Computed values

crystal	system	functional	remark	energy of segregation from the middle of the film (negative if exothermic) [eV per Gd]
freestanding Hf0.5Zr0.5O2 membrane with (001) faces and 6 cation layers, derived from the monoclinic P21/c polymorph	Hf and Zr planes in alternation, 2×1 cell, bare slab, 2 Gd substituted for Hf and 1 O vacancy per 53 Å² cell, dopants in the next-to-surface cation layer of the pre-doping lower-vacuum-level face	PBEsol on r²SCAN+rVV10 geometries	the same calculation in r2SCAN+rVV10 missed its lab check; includes a lasting rearrangement of the host	0.012
a free-standing (001) film of 6 cation layers cut from antipolar orthorhombic (Pbca) ZrO2	indexed on a 10.1 × 5.3 × 5.1 Å cell, bare, doped with 2 Gd for Zr and 1 O vacancy per 53 Å² cell, dopants in the outermost cation layer	LDA on r²SCAN+rVV10 geometries	the same calculation in r2SCAN+rVV10 missed its lab check; includes a lasting rearrangement of the host; the doped film is only metastable with the dopants in the middle; includes a rearrangement of a face with the dopants in the middle	-0.616